First-principles data

| formula | symmetry | system | functional | remark | result |
|---|---|---|---|---|---|
| nickel impurity at the (101̄3)[12̄10] symmetric tilt boundary in hexagonal close-packed ruthenium | - | one impurity atom per 0.67 nm² | RPBE | the same calculation in r2SCAN missed its lab check | segregation energy at the most stable site, relative to a substitutional site in bulk Ru (negative = favorable segregation) -0.41 eV |
| Zn migration along a Σ3 [11̄0](112) symmetric tilt boundary of bcc-Mo | - | - | r²SCAN | this method missed its lab check | Em of the substitutional Zn–Mo vacancy pair along [11̄0] 1.55 eV; Em of the substitutional Zn–Mo vacancy pair along [111̄] 1.34 eV |
| a-InGaZnO (In:Ga:Zn = 4:1:1) | - | Zn atom (bonded to 5 O at 1.97 to 2.16 Å), defect-free, melt-quenched sample 5 | HSE06 on r2SCAN geometries | such values missed their lab check; a learned potential made the glass; the sign means little, as η is near 1 | zinc-67 quadrupolar coupling C_Q -19.0 MHz |
| 4H-silicon carbide | - | sulfur incorporated on the carbon sublattice (S_C), 4H host, h site of the C sublattice, +1 charge state, spin-1/2, near-Cs symmetry | r2SCAN on HSE06 geometries | - | total carbon spin population 0.27 electrons; total sulfur spin population 0.02 electrons; total silicon spin population 0.71 electrons |
| amorphous In-Ga-Zn oxide (In:Ga:Zn = 2:3:1) | - | O atom (bonded to 1 In and 2 Ga; 3.27 Å from the defect) at an O vacancy (charge 0; the missing O was bonded to 1 In and 2 Ga; nearest metals Ga at 1.5 Å, In at 1.9 Å, Ga at 2.4 Å, Ga at 3.3 Å and Ga at 3.7 Å) | r²SCAN | such values missed their lab check; a learned potential made the glass | oxygen-17 quadrupolar coupling C_Q 2.35 MHz; η (EFG) 0.27 |
| a-InGaZnO (In:Ga:Zn = 2:1:1) | - | O atom (bonded to 3 In and 1 Zn at 2.04 to 2.22 Å), defect-free, melt-quenched sample 8 | HSE06 on r2SCAN geometries | such values missed their lab check; a learned potential made the glass | oxygen-17 quadrupolar coupling C_Q 2.00 MHz |
| a single Ru adatom at a B step (with a triangular microfacet) of Hf(0001) | - | - | RPBE | the same calculation in r2SCAN+rVV10 missed its lab check on metal adatoms; the adatom is metastable, as it's lower once it enters or rearranges the surface | adsorption energy at the step foot, relative to the free atom (negative = bound) -6.894 eV |
| indium gallium zinc oxide | R3m | gadolinium incorporated on the indium sublattice (Gd_In), single-mode relaxation time approximation, ordered lattice, neutral defects, n_def = 1e20 cm⁻³, T = 300 K | HSE06 (partly with r2SCAN force constants) + T-matrix and Boltzmann transport | the same calculation in r2SCAN missed its lab check; the real, disordered material conducts heat much less well | frequency up to which the spectral thermal conductivity integrates to 50% of κ_lat 1.7 THz; MFP below which phonons contribute 50% of the lattice thermal conductivity 170 nm |
| pristine (111) facet of Ag | - | ordered monolayer of the alcohol C12H26O (R-OH → RO* + ½ H2, R = dodecyl), 3.97 molecules/nm², 2 per cell | optB88-vdW on rev-vdW-DF2 geometries | not checked against measurements; noisy by about 0.05 eV | bare-surface work function Φ0 4.81 eV |
| the third transition state in the aqueous cleavage of the Si-N bond of Si(NH2)F2-N(SiH3)2 (a cluster model of silicon nitride) by HF with H3PO4 | - | 3 further explicit waters, etchant at 1 mol/L, its parts already together, associative path; at this point: 2 H transfers | ωB97M-V/SMD//B3LYP-D4 | - | Wiberg bond index (WBI) for the Si-N bond to the departing group 0.57; IAO charge on the central Si atom 1.90 e; IAO charge q(N) of the leaving atom -1.24 e |
| Ga_Si near the SiO₂/GaN heterointerface on the polar faces | - | 2.0 Å into amorphous SiO₂ from interface 1 (Ga face, (0001), of GaN), site bonded to 4 O | HISS | one site in one model; shallow levels aren't counted | most stable defect charge state with the Fermi energy at the valence-band maximum of GaN 1 e; q (EF at GaN CBM) -1 e |
| layered hexagonal GaN co-doped with 16.7 cat% Mg and 16.7 cat% Hf, held flat | - | in-plane lattice fixed to that of wurtzite (0001) at +2% biaxial strain, one Ga₃₂Mg₈Hf₈N₄₈ special quasirandom structure | PBEsol | not checked against measurements | cell length a 3.348 Å; unit-cell parameter c 4.733 Å |
| α-aluminium oxide | R3̄c | pair made of germanium incorporated on the aluminum sublattice and germanium incorporated on the aluminum sublattice (Ge_Al–Ge_Al), q = +1, S = 1/2, approximately C3 symmetry | r2SCAN on HSE06 geometries | this charge is never the stable one | total aluminum spin population 0.02 electrons; total germanium spin population 0.41 electrons; total oxygen spin population 0.58 electrons |
| HBr on TiN(111) capped by 1 ML F in the N lattice sites of the next layer | - | adsorbed without dissociation, 1.08/nm² | r2SCAN+rVV10 | an idealized termination | deformation energy of the surface 0.00 eV; energy cost of distorting the adsorbate from its free geometry to its adsorbed geometry 0.00 eV; interaction energy (E_int) of the distorted fragments, adsorbate and surface -0.16 eV; Ec^nl contribution to E_ads -0.11 eV; change in zero-point energy upon adsorption 0.02 eV; highest harmonic ν̃ of the adsorbate 2608 1/cm |
| bare (101̄0) surface of AlN | - | ordered monolayer of the amine C4H11N (R-NH2 → RNH2*, R = butyl) | BEEF-vdW on rev-vdW-DF2 geometries | this kind of calculation missed its lab check; at one density or more, protons moved, so the layer isn't quite the equation's product | grafting density giving the lowest per-molecule energy (of 2.59, 3.24 and 4.32) 2.59 molecules/nm² |
| Ag adatom on Ta(100) | - | - | r2SCAN+rVV10 | - | shortest interatomic distance to Ta at the equilibrium adsorption site (lowest in energy) 2.90 Å; adsorption height at the most stable site, measured from the clean surface's topmost atom 1.84 Å; Bader partial charge at the energetically preferred site -0.61 e; magnitude of the adatom's Hirshfeld magnetic moment (spin only) at the lowest-energy site 0.00 μ_B |
| subsurface Cl_i at the Si-terminated hexagonal MoSi₂(101̄1) surface | - | 1.4 Cl atoms/nm², lowest-energy site within 2.15 Å below the surface | BEEF-vdW on rescaled rev-vdW-DF2 geometries | the same calculation in rev-vdW-DF2 missed its lab check on pure metals; metastable, as a structure with a displaced host atom lies over 1 eV lower | Cl absorption energy relative to gas-phase HCl − ½ H₂ (negative = exothermic) 6.69 eV; energy relative to the adsorbed state Cl* 7.83 eV |
| nitrogen vacancy with an added hydrogen atom near the interface of Si₃N₄ deposited on the polar faces of Al₀.₂₅Ga₀.₇₅N | - | in Al₀.₂₅Ga₀.₇₅N, 1.4 Å from the metal-polar Al₀.₂₅Ga₀.₇₅N(0001)/Si₃N₄ interface (no. 1) | HSE06 | one site in one model; not checked against measurements | energy gained by moving H from an interstitial site 5.8 Å into Al₀.₂₅Ga₀.₇₅N to the bound site, EF at the conduction-band edge of Al₀.₂₅Ga₀.₇₅N 0.84 eV |
| monoclinic gallia | - | pair made of beryllium incorporated on the gallium sublattice and chlorine incorporated on the oxygen sublattice (Be_Ga–Cl_O), C1-symmetric configuration at the Ga (CN 4) and O (CN 3) positions, charge +2 | PBEsol at r2SCAN's lattice | the ground state's spin is unsure | mean Be–O distance (defect Be to 3 O neighbours) 1.597 Å; length of the defect's Cl-O bond 1.688 Å |
| an extra Ir atom in amorphous TiSi2O6 | - | charge +1, mean over cells | r²SCAN | a learned potential made the glass | Ir Bader charge, initial configuration of migration 0.68 e; total spin magnetic moment at the initial NEB endpoint 0.0 μ_B; nearest-neighbor distance of Ir in the initial state of migration 1.99 Å; strain energy of the glass in the initial state of migration 2.08 eV |
| OH-covered monoclinic HfO₂(1̄11) (2.3 terminal OH nm⁻², 2.3 bridging OH nm⁻²) | - | band of the Ru-C stretch of CH bonded to two C and Ru (mixed with the antisymmetric Hf-O stretch of O bonded to three Hf and Ru; symmetric Hf-O stretch of O bonded to two Hf and Ru; one mode per cell) at the reacting site after the step O-H* + RuCp2 → O-Ru(C5H5)* + CpH, 1.3 nm² supercell | r2SCAN+rVV10 | not checked against measurements; the product may have lower forms; less sure, as it couples to atoms that were held | infrared intensity I⊥ (per cell, field perpendicular to the surface plane) 0.1 km/mol |
| single gold adatom at an A-type step, with its square microfacet, on Pt(111) | - | - | r2SCAN+rVV10 | this method missed its lab check on barriers; the slab's magnetism may be an artefact | Ed on the upper terrace (hop mechanism) 0.184 eV; Ed for hopping along the lower side of the step edge 0.508 eV; step-down diffusion barrier via the hopping mechanism, relative to the upper-edge site 0.155 eV; ESB for a descending hop (descent transition state relative to terrace transition state) -0.197 eV; exchange barrier for interlayer transport down the step, measured from the upper-edge site 0.647 eV; Schwoebel barrier for exchange at the step edge (descent saddle less terrace saddle) 0.295 eV |
| splitting of surface-bound CH₂CHCH₂ into surface-bound CH₂CHCH and H on the Co/Si-terminated (100) face of CoSi already carrying 13.7 adsorbed silicon atoms per square nanometer | - | 1.17 nm² surface supercell | harmonic transition-state theory on r2SCAN+rVV10//rev-vdW-DF2 | the same calculation in rev-vdW-DF2 missed its lab check on clean surfaces' barriers; the surface itself rearranges; the layer rearranges into a higher form than its reference, and a lower one may exist; the slab's lower magnetic state isn't used | 200 °C forward rate constant, log10(k/s⁻¹) -8.4; 300 °C forward rate constant, log10(k/s⁻¹) -4.6; 400 °C forward rate constant, log10(k/s⁻¹) -1.9; lg(k_rev/s⁻¹) at 300 °C, site-normalised, unit coverages -2.4 |
| abstraction reaction Al(C₂H₅)₃ + F → Al(CH₃CH)(C₂H₅)₂ + HF in the gas phase | - | - | PBE0-D3(BJ)//ωB97X-D3(BJ) | the same calculation in ωB97M-V missed its lab check on activation energies; the saddle lies below the separated products | 298 K activation enthalpy for the doublet channel measured from the separated-reactant asymptote -199.1 kJ/mol |